{"formula": "Sn on Ga's site near the interface of amorphous HfO2 on amorphous InGaZnO4", "case": "1.1 Å into the amorphous InGaZnO4 from interface 1", "xc": "TASK", "remark": "one site in one model; shallow levels aren't counted; a lower state of another sort isn't counted", "charge state stable throughout the band gap of amorphous InGaZnO4 [e]": 1}
{"formula": "Ge on Al's site near the interface of amorphous Al2O3 on amorphous InGaZnO4", "case": "0.5 Å into the amorphous Al2O3 from interface 2, at a site bonded to 4 O", "xc": "HISS", "remark": "one site in one model; shallow levels aren't counted", "charge state stable throughout the band gap of amorphous InGaZnO4 [e]": 1}